Calculated properties

r²SCAN gives an O atom (bonded to 2 Ga and 1 Zn; 3.87 Å from the defect) at an O vacancy (charge +2; the missing O was bonded to 1 In, 1 Ga and 2 Zn; nearest metals Ga at 2.2 Å, In at 2.4 Å, Zn at 2.7 Å, Zn at 2.9 Å and Ga at 3.3 Å) in amorphous InGaZnO4 quenched at 270 K/ps (remark: such values missed their lab check; a learned potential made the glass) a ¹⁷O quadrupolar coupling constant C_Q of 4.44 MHz and an EFG asymmetry parameter η of 0.33.
rev-vdW-DF2 predicts that an ordered monolayer of the carboxylic acid C9H18O2 (R-COOH → RCOO* + ½ H2, R = octyl) on pristine (110) facet of Mo (Γ = 3.58 molecules nm⁻², 1/cell) (remark: this kind of calculation missed its lab check; such tilts were far too large; a carboxylate has bent over, and binds through its carbon too) has a chain tilt angle from the surface normal of 52 deg.
HSE06-D3(BJ)//r²SCAN+rVV10 predicts that the reaction [C6H5S]* + MoCl5 → Cl* + [C6H5S]MoCl4 at a full inhibitor layer of benzenethiol (bound by PhSH + NH2* → C6H5S* + NH3; 3.4 per nm²), less one molecule per cell, on amorphous Si3N4 with 4.3 NH2 and 4.3 NH per nm² (1.16 nm² cell) (remark: not checked against measurements; from a constrained structure, not a true saddle; its edge-sharing tetrahedra may be unusually reactive; one patch of a glass that a learned potential made; the slab has a lower form) has a transition-state energy relative to the separated reactants of 0.76 eV and a barrier height measured from the adsorbed state of 2.22 eV.
ωB97M-V//ωB97X-D3(BJ) gives the product complex of the gas-phase reaction HfCp2Cl2 + Si(OH)2(OSiH3)2 → Hf(OSi(OH)(OSiH3)2)CpCl2 + CpH (singlet; second reactant: a molecular model of a geminal silanol; surface modeled: silica) (remark: not checked against measurements) a ΔH_298 with respect to the isolated reactants of -57.0 kJ mol⁻¹.
r²SCAN+rVV10 predicts that a single Ru adatom on Ru(0001) with 25% of the surface-layer atoms replaced by Au (remark: the slab's magnetism may be an artefact; the added element's arrangement is assumed) has a nearest-neighbor Ru distance at the saddle point of the minimum-barrier hop of 2.32 Å, a height h at the TS of the most favorable hop, above the top atom of the clean surface of 1.78 Å, a Bader partial charge at the lowest-barrier hop's transition state of 0.21 e and an adatom spin moment magnitude (Hirshfeld) at the lowest-barrier hopping saddle point of 2.51 μB.
r²SCAN on r²SCAN+rVV10 geometries gives reacted SiH2Cl2 (split into ClH2Si (on Co and Si) and Cl (on Co and Si)) on bare CoSi2(111), ending in a Si-Co-Si trilayer (coverage 0.91 per nm²) (remark: other products may be lower) a post-adsorption work function φ of 5.08 eV.
optB88-vdW//rev-vdW-DF2 gives TaF2* → TaF* + F* on the Al-terminated Al3Ta(110) surface (remark: the same calculation in rev-vdW-DF2 missed its lab check; DFT didn't follow the whole path) an activation energy from the adsorbed reactant of 0.61 eV.
r²SCAN (VASP) gives Te on Si's site at the coherent twin boundary on (111) in Si (Fd-3m, no. 227) (in the q = 0 charge state) a Q_Bader(Te), site nearest the fault plane of -0.5 e, a d_min(Te–Si) at the site closest to the fault plane of 2.646 Å, a distance of the Te atom from its nominal position when occupying the site nearest the fault plane of 0.03 Å, a Bader charge of Te far from the fault of -0.5 e, a distance from Te to its nearest Si neighbor in the bulk-like region far from the fault of 2.651 Å and an off-site shift Δr(Te) at a site remote from the fault of 0.01 Å.
LDA gives Mg-doped wurtzite ZnO with Mg on 66.7% of cation sites ((0001) epitaxial film, +1% biaxial strain, alloy modeled by one Mg32Zn16O48 SQS) (remark: not checked against measurements) an electromechanical coupling factor kt² of 29.0 %.
PBEsol gives wurtzite BeO (P63mc) a minimum principal value of the onsite force-constant tensor Φ_ii of the oxygen atom of 20.1 eV/Å², an on-site force constant of O along the intermediate principal axis of 20.1 eV/Å² and an on-site force constant of O along the stiffest direction of 20.2 eV/Å².
rev-vdW-DF2 gives the band of the O-H stretch of hydrogen-bonded OH bonded to Si (the higher in wavenumber of 2 such; one mode per cell) at the reacting site before the step O-H* + O-SiH3* → (O)2SiH2* + H2 (earlier: SiH3(NiPr2) binds at O-H and loses NiPr2 as HNiPr2) on amorphous SiO2 with 4.1 OH per nm² (1.5 nm² cell) (remark: such values missed their lab check in r2SCAN+rVV10; one small patch, and a learned potential made the glass) a harmonic vibrational frequency of 3511 1/cm.
RPBE//rev-vdW-DF2 gives H2O(ads) on Cl-precovered Rh(111) with an Cl areal density of 6.0 × 10^14 cm⁻² (1.01 nm² surface supercell) (remark: the same calculation in rev-vdW-DF2 missed its lab check on clean surfaces) a ΔE_ads (negative for stable adsorption) of -0.19 eV and a change in adsorption energy relative to the clean surface (positive = weaker binding) of -0.11 eV.
rev-vdW-DF2 gives breakdown of CH3CCN(CH3)CH3 already adsorbed on Al/Ni-terminated NiAl(110) into N(CH3)2* and CH3CC* (remark: not checked against measurements) a reaction energy E_rxn, non-interacting separate adsorbates of 0.06 eV.
r²SCAN predicts that N on O's site in monoclinic HfO2 (P21/c) (in its lowest form at each charge) (remark: the supercell may bias an open shell's anisotropy; not checked against measurements) has a change in formation energy per unit tensile biaxial strain in the (001) plane for charge state +4 with the Fermi level at the valence band maximum of -29 meV/% and a strain derivative of the defect formation energy under uniaxial tension along [100], charge state +4, Fermi level at the VBM of 11 meV/%.
HSE06 predicts that interstitial O in amorphous Ga2O3 (at a site where it rests at charge 0 as a peroxide ion, with O bonded to Ga at 1.86 Å, Ga at 2.16 Å, and O bonded to Ga at 1.90 Å, Ga at 2.16 Å, Fermi level at the conduction band minimum, against ½O2) (remark: a learned potential made the glass; not checked against measurements, and a related check on crystals missed; a single hole may be bound too weakly; one site in one model) has a formation energy of the defect in the -1 charge state of 0.21 eV.
transition-state theory on optB88-vdW//r²SCAN+rVV10 (no better than guessing on published processes) gives the initial uptake of SnCl4 with no inhibitor on Si(100) (bare, buckled dimers, p(2×2)) vs. SiO2 (amorphous, 4.1 OH nm⁻²) (precursor pressure of 10 Pa) (remark: r2SCAN+rVV10 missed its lab check on sticking probabilities; first steps on ideal surfaces, not a film's selectivity; one patch of a glass that a learned potential made; the slab has a lower form; this approach missed its lab check on selectivity; uptake on SiO2 may be too low; uptake on bare Si may be too high) a rate of uptake on bare silicon normalised to that on SiO2 (log10 of the ratio, 250 °C) of 4.2, a rate of uptake on bare silicon normalised to that on SiO2 (log10 of the ratio, 400 °C) of 4.3 and a rate of uptake on bare silicon normalised to that on SiO2 (log10 of the ratio, 550 °C) of 4.2.